First-principles data

Pr-doped orthorhombic Pbcn HfO₂ with 6.25% of cation sites doped and charge-compensating O vacancies on 1.56% of O sites, σ = 0, single SQS configuration, Hf₃₀Pr₂O₆₃
functional: r²SCAN+rVV10
remark: not checked against measurements
energy referenced to the polar Pca21 structure: 80.3 meV per formula unit

antipolar Pbca HfO₂ co-doped with 6.25% Al on the cation sublattice and 3.12% H on the anion sublattice, σ = 0, single SQS configuration, Hf₃₀Al₂O₆₂H₂
functional: DFT-PBEsol
remark: not checked against measurements
energy referenced to the polar Pca21 structure: -0.2 meV per formula unit

orthorhombic antipolar HfO₂ (space group No. 61, Pbca) containing terbium on 6.25% of its cation sites and charge-balancing oxygen vacancies on 1.56% of its O sites, σ = 0, single SQS configuration, Hf₃₀Tb₂O₆₃
functional: r²SCAN+rVV10
remark: not checked against measurements
energy referenced to the polar Pca21 structure: -15.3 meV per formula unit

HfO₂:La,Y (antipolar Pbca, La = 3.12% of cations, Y = 3.12% of cations, compensating V_O = 1.56% of O sites), σ = 0, single SQS configuration, Hf₃₀LaYO₆₃
functional: DFT-PBEsol
remark: not checked against measurements
energy referenced to the polar Pca21 structure: -14.8 meV per formula unit

antipolar orthorhombic (Pbca) ZrO2 with Ca on 6.25% of the cation sites and Mo on 6.25% of the cation sites, stress-free, one quasi-random Zr28Ca2Mo2O64 cell
functional: DFT (LDA)
remark: not checked against measurements
energy referenced to the polar Pca21 structure: -10.5 meV per formula unit

Sc/H co-substituted tetragonal Hf₀.₅Zr₀.₅O₂ of space group P42/nmc, with Sc on 6.25% of cation sites and H on 3.12% of anion sites, σ = 0, single SQS configuration, Hf₁₅Zr₁₅Sc₂O₆₂H₂
functional: HSE06 on r²SCAN+rVV10 geometries
remark: the same calculation in r2SCAN+rVV10 missed its lab check
energy referenced to the polar Pca21 structure: 50.7 meV per formula unit

orthorhombic antipolar Hf₀.₅Zr₀.₅O₂ (space group No. 61, Pbca) containing europium on 6.25% of its cation sites and charge-balancing oxygen vacancies on 1.56% of its O sites, σ = 0, single SQS configuration, Hf₁₅Zr₁₅Eu₂O₆₃
functional: r²SCAN+rVV10
remark: not checked against measurements
energy referenced to the polar Pca21 structure: -12.0 meV per formula unit

tetragonal (P42/nmc) Hf0.5Zr0.5O2 with Sr on 3.12% of the cation sites and Ta on 6.25% of the cation sites, stress-free, one quasi-random Zr15Hf14Ta2SrO64 cell
functional: r²SCAN+rVV10
remark: this method missed its lab check; the tetragonal cell is distorted, and is tetragonal only on average
energy referenced to the polar Pca21 structure: 34.0 meV per formula unit